monoclinic hafnium oxide, interstitial Cu, charge -1, atom: Cu with 4 O at 1.95 to 2.38 Å and 5 Hf at 2.54 to 2.81 Å, part of the defect | PBEsol ΔSCF on r²SCAN geometries (remark: such values missed their lab check, which had only other elements) | Cu 2p binding energy minus that of copper substituting for hafnium in charge state -3: 2.29 eV